Calculations on V_In–2H complex near the interface of a-HfO2 on a-In3GaZn2O8 (3.2 Å into the a-In3GaZn2O8 from interface 1) with DFT-HSE06 (remark: one site in one model; a metastable level; the glass itself may hold the carrier; this method missed its lab check) yield a transition level above valence band of amorphous In3GaZn2O8 (0/-1) of 0.55 eV. With HISS, we obtain for near-interfacial V_O in an amorphous Al2O3/In3GaZn2O8 bilayer, both layers amorphous (interface 2, depth 5.2 Å into a-Al2O3, 3 aluminum neighbors) (remark: one site in one model; one charge is only metastable; the glass itself may hold the carrier; the same calculation in HSE06 missed its lab check) a transition level above valence band of amorphous In3GaZn2O8 (+1/0) of 3.39 eV.